| crystal | symmetry | case | functional | calculated electronic band gap [eV] |
|---|---|---|---|---|
| BaAgSi3 | #107 | - | AM05 | 0.00 |
| ordered In0.5Ga0.5Se | #156 | under 2 GPa pressure | HSE06+D3 | 1.28 |
| AgInCl4 | I-4 | - | LDA | 2.12 |
| SrInP | #156 | using the SrInAs cell parameters | HSE06 | 0.80 |
| YScO2 | R-3m | at 12 GPa | PBEsol | 0.00 |
| NbSe2H | #160 | - | LDA | 1.20 |
| Ba2SnPb3O6 | #1 | - | DD-RSH-CAM | 2.86 |
| LiZrPdIn | #216 | using the LiTiPdIn cell parameters | DD-RSH-CAM | 0.84 |